Q: What does r²SCAN give for NdMnGe (P4/nmm, no. 129)?
A: The DOS at EF is 0.079 per eV per atom.

Q: What does r2SCAN+rVV10 give for BaAu2SiSeS3 (P1, no. 1)?
A: The calculated min. direct gap (incl. SOC) is 1.47 eV.

Task: estimate the r²SCAN result for ordered MgSe0.75S0.25 (Pm-3m, no. 221).
Answer: Vzz(Se) -0.28 ×10²¹ V/m², selenium electric field gradient (EFG) asymmetry parameter 0.00 and Vzz(S) 0.00 ×10²¹ V/m²

Task: estimate the HSE06 result for RbNa2YCl6 (R3, no. 146).
Answer: calculated minimum direct energy gap 6.75 eV and calculated Eg^SOC 6.71 eV